Simulation summary

optB88-vdW//rev-vdW-DF2 gives SiHOC(CF₃)(CHC(CF₃)(O)) on Rh(100) (remark: the same calculation in rev-vdW-DF2 missed its lab check; some starts fell apart, so it may be short-lived) a formation energy (against H2O(g), CH4(g), SiH4(g), HF(g) and H2(g)) of 5.58 eV.
rev-vdW-DF2 predicts that SiH₃CH₃* scission to SiH₂CH₃* + H* on Si-terminated PtSi (011) (axis convention b < a < c) precovered by 7.6 F nm⁻² (slab cell with a surface area of 1.58 nm²) (remark: this method missed its lab check on clean surfaces' barriers; the surface itself rearranges; the layer rearranges into a lower form than its reference; an adsorbed state may be short-lived; the layer has a lower arrangement that the search missed; the saddle has no imaginary mode on a rigid slab; counts from the reactant's rearranged layer; the top may be too high, as its layer is in a higher form than the reactant's; may include a further rebuilding of the surface) has a reverse activation barrier from the separately adsorbed products of 0.79 eV.
r2SCAN on HSE06 geometries predicts that the (Mg_Ga + Fe_Ga) complex in β-gallium sesquioxide (C2/m, monoclinic) (charge 0, spin 2, on the Ga site with 6 O at a mean 2.00 Å and the Ga site with 6 O at a mean 2.00 Å, about C1 symmetry, nucleus: Mg with 6 O at 1.99 to 2.16 Å, part of the defect, 3.05 Å from the atom with the most spin) has a quadrupole coupling eQVzz/h of ²⁵Mg of 7.40 MHz and a net spin on the atom (in its Voronoi cell) of 0.004 electrons.
r2SCAN on HSE06 geometries predicts that a Cu_Mg center in magnesium monoxide (MgO) (Fm3̄m, cubic) (charge 0, spin 1/2, about D4h symmetry, nucleus: Cu with 6 O at 2.03 to 2.16 Å, part of the defect and with the most spin) has a net spin on the atom (in its Voronoi cell) of 0.686 electrons.